cubic Y2O3 in Ia-3, F on O's site next to Hf on Y's site, charge -2, spin 1, on the Y site with 6 O at a mean 2.28 Å, about C1 symmetry, nucleus: F with 4 Y at 2.28 to 2.43 Å and 3 O at 2.56 to 2.61 Å, part of the defect, 4.16 Å from the atom with the most spin by HSE06 (remark: in a test radical the isotropic part was over 25% off the all-electron value) → smallest-magnitude principal value of the ¹⁹F hyperfine tensor 15.4 MHz, principal value of A(¹⁹F) with the second-largest magnitude 16.4 MHz, ¹⁹F hyperfine A-tensor eigenvalue with the largest absolute value 27.3 MHz, core contribution to the ¹⁹F Fermi-contact hyperfine coupling -1.73 MHz
A-lanthanum oxide, vacancy-F pair (v$_\text{O}$–F$_\text{O}$), charge -1, spin 1, on the O site with 6 La at a mean 2.73 Å and the O site with 4 La at a mean 2.39 Å, about Cs symmetry, nucleus: F with 6 La at 2.67 to 2.95 Å and 3 O at 2.96 to 3.06 Å, part of the defect, 4.91 Å from the atom with the most spin by HSE06 (remark: in a test radical the isotropic part was over 25% off the all-electron value) → smallest-magnitude principal value of the ¹⁹F hyperfine tensor 30.1 MHz, principal value of A(¹⁹F) with the second-largest magnitude 32.2 MHz, ¹⁹F hyperfine A-tensor eigenvalue with the largest absolute value 48.7 MHz, core contribution to the ¹⁹F Fermi-contact hyperfine coupling -2.67 MHz